## rearranged form of amorphous Si3N4 with NH2 and NH, one impact of a neutral 35 eV Ar atom, incident along the normal, aimed at a point 0.1 Å from the highest Si atom, on a line that passes 0.60 Å from H 0.7 Å above the top and 0.66 Å from N at the top, slab at 0 K, depths below the host's highest atom, negative above it
r2SCAN molecular dynamics results
remark: the total energy wasn't well conserved; one trajectory, not a mean; a learned potential made the glass
projectile KE after 1 fs: 35.01 eV
projectile KE after 6 fs: 34.93 eV
projectile KE after 11 fs: 33.93 eV
projectile KE after 16.1 fs: 28.46 eV
projectile KE after 21.2 fs: 18.69 eV
projectile KE after 22.6 fs: 16.45 eV